Task: estimate the r2SCAN result for Tl2SrCr2O8 in R-3m.
Answer: mean atomic volume 15.8 Å³ per atom

Task: estimate the r2SCAN result for CuCoSCl in I2_12_12_1.
Answer: mean atomic volume 19.2 Å³ per atom